{"compound": "Ga4In5Zn", "space_group": "C2/m, no. 12", "method": "DFT-r2SCAN", "formation energy per atom [eV per atom]": 0.09}
{"compound": "PbInO5As", "space_group": "C2/c, no. 15", "method": "DFT-r2SCAN", "formation energy per atom [eV per atom]": -1.57}
{"compound": "MgNi4Sb", "space_group": "F-43m", "method": "DFT-r2SCAN", "formation energy per atom [eV per atom]": -0.07}
{"compound": "GaInMnBr4", "space_group": "P21/m, no. 11", "method": "r2SCAN+U+rVV10", "formation energy per atom [eV per atom]": -0.83}
{"compound": "Fr2Np3O14Te2", "space_group": "P-1, no. 2", "method": "DFT-r2SCAN", "formation energy per atom [eV per atom]": -2.40}
{"compound": "C12H10MnN4O10", "space_group": "C2/c, no. 15", "method": "r2SCAN+rVV10", "formation energy per atom [eV per atom]": -0.63}
{"compound": "Na2ZrF6", "space_group": "P21/c", "method": "DFT-r2SCAN", "formation energy per atom [eV per atom]": -3.64}
{"compound": "TmSmRb2S4", "space_group": "P2/m, no. 10", "method": "r2SCAN+rVV10", "formation energy per atom [eV per atom]": -2.16}
{"compound": "CuAcKO3", "space_group": "C2/m, no. 12", "method": "r2SCAN+U", "formation energy per atom [eV per atom]": -2.21}
{"compound": "Sn2ZnIr2", "space_group": "Immm, no. 71", "method": "DFT-r2SCAN", "formation energy per atom [eV per atom]": -0.20}
{"compound": "In2AgS4", "space_group": "Fd-3m, no. 227", "method": "DFT-r2SCAN", "formation energy per atom [eV per atom]": -0.51}
{"compound": "TiNiAgS3", "space_group": "P21/m, no. 11", "method": "DFT-r2SCAN", "formation energy per atom [eV per atom]": -0.83}
{"compound": "Mo2SBr2", "space_group": "Cmcm", "method": "r2SCAN+rVV10", "formation energy per atom [eV per atom]": -0.82}
{"compound": "Hg2AgF6", "space_group": "P42/mnm, no. 136", "method": "DFT-r2SCAN", "formation energy per atom [eV per atom]": -1.47}
{"compound": "SnPTe3", "space_group": "Pc", "method": "r2SCAN+rVV10", "formation energy per atom [eV per atom]": -0.04}
{"compound": "CrZn2", "space_group": "C2/m", "method": "DFT-r2SCAN", "formation energy per atom [eV per atom]": -0.01}
{"compound": "GaZr2N", "space_group": "R3m, no. 160", "method": "DFT-r2SCAN", "formation energy per atom [eV per atom]": -1.24}
{"compound": "CeCl2F", "space_group": "C2/c, no. 15", "method": "r2SCAN+U", "formation energy per atom [eV per atom]": -3.30}
{"compound": "Cu3SiS4", "space_group": "I-42m, no. 121", "method": "DFT-r2SCAN", "formation energy per atom [eV per atom]": -0.54}
{"compound": "InAg2Ba5", "space_group": "I4/mcm, no. 140", "method": "DFT-r2SCAN", "formation energy per atom [eV per atom]": -0.30}
{"compound": "LuKFr2I6", "space_group": "Fm-3m, no. 225", "method": "r2SCAN+rVV10", "formation energy per atom [eV per atom]": -1.66}
{"compound": "CsSbS6", "space_group": "P21/c, no. 14", "method": "r2SCAN+rVV10", "formation energy per atom [eV per atom]": -0.46}
{"compound": "Bi4InAg3Ba2", "space_group": "P-4m2, no. 115", "method": "r2SCAN+rVV10", "formation energy per atom [eV per atom]": -0.46}
{"compound": "Al4AgSr", "space_group": "Cmcm, no. 63", "method": "DFT-r2SCAN", "formation energy per atom [eV per atom]": -0.15}